| Compound | Symmetry | Theory | Calculated electronic band gap [eV] |
|---|---|---|---|
| CrMgO<sub>4</sub> | Cmcm | DD-r²SCANH | 5.1 |